Computed values

1. Mg2CdSe3 in Cc, (010) slab, thickness t = 12.7 Å: N12-SX calculated lowest direct band-gap energy E_dir 3.203 eV
2. Pb4CdS5 in I4/m: HISS calculated lowest direct band-gap energy E_dir 1.687 eV
3. HgZn2S3 in Imm2, (100) slab, thickness t = 5.8 Å: HSE06 calculated lowest direct band-gap energy E_dir 2.802 eV
4. IrGeP in Pmn21: r²SCAN+SOC calculated lowest direct band-gap energy E_dir 0.623 eV
5. NiS2 (nickel disulfide) in P21/c: HSE06 calculated lowest direct band-gap energy E_dir 1.759 eV
6. LuTeH in P-6m2, (11-20) surface, 5.8 Å film: HISS calculated lowest direct band-gap energy E_dir 1.919 eV
7. CuAlSSe in Cc, (010) slab, thickness t = 3.8 Å: PBEsol calculated lowest direct band-gap energy E_dir 2.593 eV
8. HfZrN2O in I4mm, (100) surface, 6.0 Å film: r2SCAN calculated lowest direct band-gap energy E_dir 2.920 eV
9. ordered GaAs0.6Sb0.4 in I-4m2: HISS calculated lowest direct band-gap energy E_dir 1.133 eV [experiment: GaAs0.6Sb0.4 (alloy, F-43m): band gap 0.95 eV (298 K, E0 transition; flash-evaporated films and bulk samples, optical measurement)]
10. BiInSe3 in Pnma: SCAN calculated lowest direct band-gap energy E_dir 1.621 eV
11. Sn3Ge4 in C2/m, (001) slab, 12.8-Å-thick slab passivated with hydrogen: HISS calculated lowest direct band-gap energy E_dir 1.371 eV
12. ordered Ga0.5Al0.5Cl2 in P21/c, (001) slab, thickness t = 4.7 Å: HSE06 calculated lowest direct band-gap energy E_dir 5.397 eV
13. Pb4SnSSe4 in I4/m, (100) slab, thickness t = 9.5 Å: N12-SX calculated lowest direct band-gap energy E_dir 1.511 eV
14. Al3PAs2 in I-4m2, (100) slab, thickness t = 4.0 Å: TASK calculated lowest direct band-gap energy E_dir 3.192 eV
15. NaCdAs in Pnma: HSE06 calculated lowest direct band-gap energy E_dir 0.252 eV
16. ordered GaP0.5As0.5 in P21/m: PBEsol calculated lowest direct band-gap energy E_dir 0.363 eV [experiment: GaP0.5As0.5 (alloy, F-43m): smallest direct gap 2.04 eV (polycrystal, 1e+17 carriers per cm³, 300 K, electroreflectance)]